DFT results

transition-state theory on rev-vdW-DF2//r²SCAN+rVV10 run on amorphous SiO2 with 4.1 OH per nm², reaction O-[C4H12NSi]* + MoOCl4 → O-MoCl4(O[C4H12NSi])* at a full inhibitor layer of bis(dimethylamino)dimethylsilane (bound by SiMe2(NMe2)2 + H* → SiC4H12N* + C2H7N; 2.1 per nm²), less one molecule per cell,, 1.45 nm² cell, gas at 10 Pa (remark: not checked against measurements; one patch of a glass that a learned potential made; the adsorbed precursor is ionized, so this holds only at about one per cell; the reference layer relaxed to a lower form; the slab has a lower form; with estimated vibrations) finished: lg(k/s⁻¹) for the reaction starting from the adsorbed state, 400 °C = -3.3